Computed values

Calculations on Hg2Cd(AsF6)F in P31c with HSE06 yield a theoretical band gap of 2.34 eV.
With HSE06, we obtain for cubic In4AsP3 in P-43m a theoretical band gap of 1.15 eV.